rev-vdW-DF2 predicts that CH2OH* → HCHO* + H* on Ru(10-11) has a stretched O-H bond length in the TS geometry (bond breaking) of 1.36 angstrom, an absolute value of the transition-state imaginary frequency, frozen slab of 1338 1/cm, a net QTAIM charge on the adsorbate in the transition state of -0.43 e and a ZPVE correction to the forward barrier height of -0.22 eV.